Simulation summary

Formula  Space group  Case  Theory  Remark  Result
Ge6Si5Zr  No. 5  -  r2SCAN meta-GGA  without LO-TO splitting  maximum zone-center phonon frequency (no LO-TO splitting) 394 cm^-1
NNi4  No. 215  biaxially strained by +2% in the (001) plane  DFT-LDA  -  atomic volume 10.0 A^3/atom